cubic perovskite rubidium trichloromanganate
functional: r²SCAN+U
E_above_hull: 0.0 meV atom⁻¹
ρ: 3.14 g/cm3
expt.: RbMnCl3 (hexagonal, P63/mmc): density 3.11 g/cm³ (single crystal)

scandium iridium oxide ScIrO<sub>4</sub> (P2<sub>1</sub>/c, #14)
functional: r2SCAN meta-GGA
E_above_hull: 29 meV atom⁻¹
cohesive energy E<sub>c</sub>: 5.81 eV per atom
ρ: 7.46 g/cm3
formation energy E<sub>f</sub> calculated with spin–orbit coupling (SOC): -2.078 eV per atom
cohesive energy per atom with spin-orbit coupling (SOC): 5.70 eV per atom